Simulation summary

ZrAuZnGa in Pmmm
functional: r2SCAN meta-GGA
nearest neighbours (Au–Zn): 2.85 Å
nearest neighbours (Zr–Ga): 2.85 Å

Ca2Rh3AlSi4 in P-4m2
functional: r2SCAN meta-GGA
nearest neighbours (Rh–Si): 2.39 Å
nearest neighbours (Al–Si): 2.51 Å
nearest neighbours (Ca–Si): 3.08 Å

K4ZnP2S8 in P-1
functional: r²SCAN+rVV10
nearest neighbours (P–S): 2.02 Å
nearest neighbours (Zn–S): 2.35 Å
nearest neighbours (K–S): 3.07 Å

Mg4Ag15In in P4/mmm
functional: r2SCAN meta-GGA
nearest neighbours (Ag–Ag): 2.91 Å
nearest neighbours (Mg–Ag): 2.91 Å
nearest neighbours (Ag–In): 2.92 Å

Rb3AcPu2O9 in C2
functional: r²SCAN+U
nearest neighbours (Pu–O): 1.93 Å
nearest neighbours (Ac–O): 2.37 Å
nearest neighbours (Rb–O): 3.02 Å

Ag6Sn5 in C2/c
functional: r2SCAN meta-GGA
nearest neighbours (Ag–Ag): 2.80 Å
nearest neighbours (Ag–Sn): 2.86 Å

Pd2PtAl in I4/mcm
functional: r2SCAN meta-GGA
nearest neighbours (Pd–Al): 2.52 Å
nearest neighbours (Pt–Al): 2.69 Å

Zr2CoCu in Amm2
functional: r2SCAN meta-GGA
nearest neighbours (Co–Cu): 2.65 Å
nearest neighbours (Zr–Co): 2.71 Å
nearest neighbours (Zr–Cu): 2.71 Å

Cs3NdBi2Te6 in C2/m
functional: r²SCAN+rVV10
nearest neighbours (Bi–Te): 3.16 Å
nearest neighbours (Nd–Te): 3.19 Å
nearest neighbours (Cs–Te): 3.78 Å

Sc2Fe5SiB2 in Pbam
functional: r2SCAN meta-GGA
nearest neighbours (Fe–B): 2.12 Å
nearest neighbours (Fe–Si): 2.44 Å
nearest neighbours (Sc–B): 2.57 Å

NbV3C2P2 in P3m1
functional: r2SCAN meta-GGA
nearest neighbours (V–C): 2.07 Å
nearest neighbours (Nb–C): 2.20 Å
nearest neighbours (V–P): 2.42 Å

SrAg2SiF8 in P2/m
functional: r2SCAN meta-GGA
nearest neighbours (Si–F): 1.67 Å
nearest neighbours (Ag–F): 2.36 Å
nearest neighbours (Sr–F): 2.44 Å